First-principles data

Within DFT-r2SCAN, a silicon vacancy near the interface of HfO2/SiO2 on the (001) surface of Si (7.2 Å into the Si from interface 1, the upper (001) face of Si against SiO2, at a site bonded to 4 Si) (remark: one site in one model; one charge is only metastable; a nearby site is lower; a lower state of another sort isn't counted; the same calculation in HSE06 missed its lab check) is found to have an E(+2/+1) − EV, with EV of Si of -0.30 eV.